When Ti5In2O2 (space group Imma) is calculated with r²SCAN (remark: the magnetic order is undecided), the largest atomic moment is 0.44 μB, the magnetisation is 0.00 T, the size of the spin polarisation at Fermi level is 0.00 % and the lead of parallel spins over the best other order is -3 meV per magnetic atom.
We ran r2SCAN+rVV10 on CaGd2Te4 (space group No. 12) and found that its largest atomic moment is 7.03 μB, its magnetisation is 0.00 T and its lead of parallel spins over the best other order is -1 meV per magnetic atom.
We ran r²SCAN on ZnMnCr4S8 (space group No. 216) and found that its largest atomic moment is 4.07 μB, its magnetisation is 0.32 T and its lead of parallel spins over the best other order is -3 meV per magnetic atom.
When Hf5RhSb2 (space group No. 140) is calculated with r²SCAN (remark: the magnetic order is undecided), the largest atomic moment is 0.08 μB, the magnetisation is 0.04 T, the size of the spin polarisation at Fermi level is 9 % and the lead of parallel spins over the best other order is 1 meV per magnetic atom.
We ran r2SCAN+rVV10 on Li6V2O7 (space group No. 15) and found that its largest atomic moment is 0.76 μB, its magnetisation is 0.18 T and its lead of parallel spins over the best other order is 2 meV per magnetic atom.
We ran r²SCAN on Mn7Si3O14 (space group No. 4) and found that its largest atomic moment is 4.21 μB, its magnetisation is 0.00 T and its lead of parallel spins over the best other order is -19 meV per magnetic atom.
We ran r²SCAN on CrHf14ZrO32 (space group No. 1) (remark: the magnetic order is undecided) and found that its largest atomic moment is 1.76 μB, its magnetisation is 0.04 T and its lead of parallel spins over the best other order is 0.0 meV per magnetic atom.
We ran r²SCAN on Ni7Cu2 (space group No. 164) (remark: the magnetic order is undecided) and found that its largest atomic moment is 0.81 μB, its magnetisation is 0.59 T, its size of the spin polarisation at Fermi level is 70 % and its lead of parallel spins over the best other order is 0.0 meV per magnetic atom.